DFT results

- O on the Ru(0001) surface under +2% strain following a 300 L O2 exposure at 600 K: the mean of r²SCAN and BEEF-vdW incremental adsorption energy per atom for the last O atoms -1.63 eV, average O adsorption energy -2.37 eV
- a Σ5(310) grain boundary in Cu with S for its roomy atom: LDA (CP2K, on a learned potential's structure, mesh ang: 28, transmission mesh ang: 130) specific GB resistivity γ 0.819 fΩ m²